First-principles data

1. Li4RhH4 (space group I4/m): r2SCAN meta-GGA magnetization M 0.00 μB/atom
2. Fe2Sc (space group Fd-3m), transition: Curie: PBE linear response, Monte Carlo Curie temperature from linear response 686 K; vs measured: Fe2Sc (MgZn2 type, P63/mmc): Curie temperature 542 K (homogenised and quenched, 33.3 at.% Sc)
3. SnGaIn3 (space group P2_1/m), wavelength: 633, thickness: 10: r²SCAN, for the best-conducting or the mean polarisation lowest plasmon resonance energy (max-conductivity or avg. polarization) 12.15 eV
4. BeCsAs (space group Imma): r2SCAN meta-GGA ΔEf -0.56 eV/atom
5. CaPbS2 (space group I41/amd): vdW-DF-cx average volume per atom 24.4 A^3/atom
6. CeLi2P2 (space group P-3m1): r²SCAN+rVV10 magnetization M 0.00 μB/atom
7. AlMgGe (space group Pnma): r2SCAN meta-GGA average volume per atom 18.4 A^3/atom
8. CaZnAl3 (space group I4mm): linear response in PBEsol electron-phonon coupling parameter λel-ph 0.21
9. LaCsS6 (space group P4/nbm), temperature: 300: Boltzmann equation in PET-MAD, on a structure that the potential relaxed and DFT didn't coherence fraction κC/κL at room temperature (MLIP, BTE) 26 %, fraction of the scattering of heat-carrying phonons arising from four-phonon (4ph) processes at room temperature in a Boltzmann transport calculation with a machine learning interatomic potential (MLIP) 17 %, phonon mean free path at 50% cumulative lattice thermal conductivity at room temperature (BTE, machine-learning potential) 4.4 nm
10. SbSeBr (space group Pnma): a calculation of effective masses (r²SCAN on HSE06's structure, without spin-orbit coupling) lowest hole effective mass in any crystal direction 1.64 m0, highest hole effective mass in any crystal direction 5.16 m0, separation ΔE between the top valence band and the next lower band at the hole band edge 0.20 eV, minimum energy separation to the next conduction band for states near the CBM 0.00 eV, minimum VB1–VB2 splitting over states near the VBM 0.00 eV, larger of the average electron and hole effective masses in r2SCAN 2.80 m0
11. HgTh2 (space group I4/mcm): r2SCAN meta-GGA ΔEf -0.20 eV/atom
12. Ra3BaN4H4 (space group I4mm): HSE06 hybrid DFT calculated bandgap 2.06 eV
13. Tl3Hg (space group R-3m): r²SCAN+rVV10 largest principal value of the plasma frequency tensor 9.15 eV, range of the plasma energy ħω_p over all directions (highest minus lowest) 1.48 eV
14. Sc8B2C3 (space group R-3m): r2SCAN meta-GGA calculated bandgap 0.00 eV
15. SrTh2N2F4 (space group I4/mmm): r²SCAN, of the electrons alone refractive index anisotropy (Δn) 0.321, refractive index 1.978
16. Hf3Cl10 (space group P-1): PBEsol, of the electrons alone, at long wavelengths refractive index 1.963, refractive index anisotropy (Δn) 0.973